Computed values

| compound | space group | system | functional | remark | result |
|---|---|---|---|---|---|
| monoclinic ZrO2 | P21/c | Cl on O's site next to Ga on Zr's site, in its lowest form at each charge | HSE06 | not checked against measurements | ΔE<sub>f</sub> (q = 0) at a hydrostatic volume change ΔV/V<sub>0</sub> = -1.5% 112 meV; ΔE<sub>f</sub> (q = 0) at a hydrostatic volume change ΔV/V<sub>0</sub> = +1.5% -136 meV; formation enthalpy change of the defect in charge state 0 with +2% equibiaxial strain in the (001) plane -112 meV; ΔE<sub>f</sub> (q = 0) at -1% strain under uniaxial stress along [100] 25 meV; ΔE<sub>f</sub> (q = 0) at +1% strain under uniaxial stress along [100] -28 meV |
| wurtzite BeO | P6<sub>3</sub>mc, hexagonal | nearest-neighbor Li<sub>Be</sub>–H<sub>i</sub> pair, lowest formation energy configuration for each q | HSEsol | not checked against measurements | relaxation volume of the defect with charge 0 6.5 Å³; biaxial strain coefficient of the formation energy, (001) plane, tensile strain positive, charge state q = 0 -181 meV/%; strain derivative of the defect formation energy for uniaxial stress along [100] (tensile strain positive), charge state 0, minimum over defect orientations -73 meV/%; maximum ∂E<sub>form</sub>/∂ε over orientations, uniaxial tension along [100] with lateral relaxation, charge state 0 -65 meV/% |
| Si<sub>2</sub>H<sub>6</sub>* → 2 SiH<sub>3</sub>* on acac-precovered Ru(0001) (2.5 acac/nm²) | - | 1.59 nm² cell, acac: acetylacetonate | r2SCAN+rVV10//rev-vdW-DF2 | not checked against measurements; an adsorbate has partly split; an adsorbed state may be short-lived; it may split as it lands | energy of reaction with all species adsorbed separately 0.02 eV |
| bare (1-102)-oriented α-Al<sub>2</sub>O<sub>3</sub> substrate | - | ordered monolayer of C6H6O (R-OH → RO* + H*, R = phenyl, H* on a surface anion) | r2SCAN+rVV10 on rev-vdW-DF2 geometries | not checked against measurements; a small difference, which magnifies errors | reaction energy per additional molecule as coverage goes from 2.74 to 4.11 nm⁻² (negative if favourable) -2.1 eV |
| diffusion of the pair of substitutional Cu and a vacancy on Si sites along the Σ11 (113)[1-10] symmetric tilt grain boundary in fluorite CoSi2 | - | - | r2SCAN | not checked against measurements; a lower path may exist | migration barrier along [33-2] 2.46 eV |
| amorphous gallium-zinc oxide (2:1 Ga:Zn) | - | O atom (neighbours Ga at 1.83 Å (which has 4 O), Ga at 1.88 Å (4 O), Zn at 2.06 Å (4 O); 2.06 Å from the defect) at an O vacancy (charge +2; the missing O was bonded to 3 Ga; nearest metals Ga at 2.1 Å, Ga at 2.1 Å, Ga at 2.6 Å, Ga at 2.8 Å and Zn at 2.9 Å) | r2SCAN | not checked against measurements; a learned potential made the glass; without the cell's charged background, about 0.2 eV higher per unit of positive charge; with the core hole its sign may differ | O 1s BE shift (initial state only) vs. mean O BE of the defect-free film 0.42 eV; defect-induced initial-state shift in the O 1s binding energy of the same atom 0.76 eV |
| dissociation of adsorbed P(CH<sub>3</sub>)<sub>2</sub> into adsorbed PCH<sub>3</sub> and CH<sub>3</sub> on Al/Cu-terminated η2-CuAl(001) (axis setting b < c < a) | - | - | harmonic transition-state theory on optB88-vdW//rev-vdW-DF2 | the same calculation in rev-vdW-DF2 missed its lab check on barriers | log10 of the rate constant of the forward reaction in s⁻¹ at 200 °C -5.8; log10 of the rate constant of the forward reaction in s⁻¹ at 300 °C -2.5; log10 of the rate constant of the forward reaction in s⁻¹ at 400 °C -0.1; log10 of the reverse rate coefficient in s⁻¹ per surface site at 300 °C, for unit coverages of the reacting species -5.6 |
| Co_Ni at the Σ11 (113)[1-10] symmetric tilt grain boundary in CaF2-type NiSi<sub>2</sub> | - | solute swapped for a Ni atom 1.9 Å from the plane of the boundary, one per 0.72 nm² of boundary area | r2SCAN | not checked against measurements | E<sub>seg</sub> vs. substitutional solute in bulk NiSi<sub>2</sub> (E<sub>seg</sub> < 0: segregation favored) 0.58 eV |
| one Pt adatom on adsorbate-free wurtzite ZnO(10-10) | - | - | r2SCAN+rVV10 | this method missed its lab check on barriers; the adatom is metastable, as it's lower once it enters or rearranges the surface | adatom migration barrier for hopping in the most favourable direction 0.527 eV |
| aluminum substituted for titanium at the (101) twin boundary in C54-structured TiSi<sub>2</sub> | - | one solute per 0.80 nm² of boundary, lattice parameters ordered a < b < c | PBEsol | not checked against measurements | solute segregation energy to the energetically preferred site from a substitutional site in bulk TiSi<sub>2</sub> (negative if bound) -0.21 eV |
| hafnon (HfSiO<sub>4</sub>) | - | nearest-neighbor N<sub>O</sub>–Ti<sub>Hf</sub> pair, charge 0, spin 1/2, about Cs symmetry, nucleus: O with 1 Si at 1.64 Å, 1 Ti at 2.02 Å and 1 Hf at 2.30 Å, 2.91 Å from the atom with the most spin, mean of 2 alike | DD-PBE0 on HSE06 geometries | - | ¹⁷O Fermi contact term -3.79 MHz; A<sub>dip</sub>(¹⁷O) (A∥ = A<sub>iso</sub> + 2A_dip) -2.52 MHz; ¹⁷O NQCC -3.44 MHz; Voronoi spin population of the atom 0.014 electrons |
| single Na adatom on clean AlN(10-10) | - | - | transition-state theory on rev-vdW-DF2 with r2SCAN+rVV10's prefactor | the same calculation in r2SCAN+rVV10 missed its lab check on barriers; only a scale, as the barrier is under 3 kT | single-path hopping rate in the most favourable direction at 25 °C 4.1e+11 s⁻¹; single-path hopping rate in the most favourable direction at 100 °C 5.8e+11 s⁻¹; single-path hopping rate in the most favourable direction at 250 °C 8.5e+11 s⁻¹; single-path hopping rate in the most favourable direction at 400 °C 1.1e+12 s⁻¹ |
| monoclinic HfO<sub>2</sub> | P2<sub>1</sub>/c, monoclinic | nearest-neighbor C<sub>O</sub>–Nb<sub>Hf</sub> pair, charge 0, spin 1/2, on the O site with 4 Hf at a mean 2.20 Å, about C1 symmetry, nucleus: O with 3 Hf at 2.04 to 2.15 Å, 2.9 Å from the atom with the most spin | DD-PBE0 on HSE06 geometries | this charge is never the stable one | ¹⁷O Fermi contact term -8.05 MHz; A<sub>dip</sub>(¹⁷O) (A∥ = A<sub>iso</sub> + 2A_dip) -4.06 MHz; ¹⁷O NQCC -0.65 MHz; Voronoi spin population of the atom 0.027 electrons |
| CH4 adsorbed on Si-terminated IrSi(011) (axes b < a < c) precovered with 8.9 CH3 per nm² | - | 1.57 nm² cell | RPBE//rev-vdW-DF2 | the same calculation in rev-vdW-DF2 missed its lab check on clean surfaces; the layer rearranges into a lower form than its reference | adsorption energy (negative values indicate binding) 0.06 eV; adsorption energy relative to that on the clean surface (positive = destabilized) -0.03 eV |
| the reaction Pt(acac)2(g) + 3/4 CH3CH2OH(g) → Pt(s) + 7/4 Hacac(g) + 3/4 CH3CHO(g) + 3/8 C2H4(g) + 1/2 CO(g) | - | Hacac: acetylacetone (enol), acac: acetylacetonate | rev-vdW-DF2 | this method missed its lab check, putting depositions too far uphill | electronic contribution to the reaction energy -0.06 eV; free energy change of the reaction at 200 °C, 1 bar of each gas -1.63 eV; free energy change of the reaction at 300 °C, 1 bar of each gas -1.92 eV; free energy change of the reaction at 400 °C, 1 bar of each gas -2.20 eV |
| amorphous Ta<sub>75</sub>Si<sub>25</sub> with one Ta atom replaced by Nb | - | mean value over the sites sampled | r2SCAN | not checked against measurements; a learned potential made the glass; sites were chosen for an easy hop of the host's atom | attractive interaction energy with a neighbouring Ta vacancy (negative if repulsive) 0.06 eV; energy barrier for hopping into an adjacent Ta vacancy 0.52 eV; vacancy-hop activation energy relative to Ta self-diffusion (migration barrier difference minus binding energy) -0.16 eV |